{"formula": "R3m InGaZnO4 with 6.25% of the O atoms replaced by H (3.1×10²¹ cm⁻³)", "case": "crystal with Ga and Zn in separate layers, periodic array of neutral dopants, site beside 1 Ga and 3 Zn, at the undoped r2SCAN lattice, no spin-orbit coupling", "xc": "HSE06 on r2SCAN geometries", "remark": "not checked against measurements", "calculated VBM-referenced mean energy of the in-gap impurity band (IB) [eV]": 0.15, "calculated in-gap impurity band minimum (energy above the VBM) [eV]": 0.00, "calculated top of the impurity band in the band gap, measured from the valence band maximum [eV]": 0.20, "filling factor of the impurity band within the energy gap [%]": 100, "H character of the in-gap impurity band [%]": 9, "total projected weight of the in-gap impurity states on H's neighbors [%]": 18}
{"formula": "an isolated pair of neutral He and Au atoms", "case": "lowest electronic state found, spin-unrestricted", "xc": "scalar-relativistic r2SCAN", "net number of unpaired electrons at 2.4 Å": 1, "net number of unpaired electrons at 2.6 Å": 1, "net number of unpaired electrons at 2.8 Å": 1}